First-principles data

- a-InGaZnO<sub>4</sub> (low density, 5.53 g/cc), O atom (bonded to 1 In, 2 Ga and 1 Zn at 1.90 to 2.17 Å) (the higher in coupling of 2 such), no defects, quench #5: r2SCAN with semicore states (remark: such values missed their lab check; a learned potential made the glass) quadrupole coupling C_Q of ¹⁷O 2.41 MHz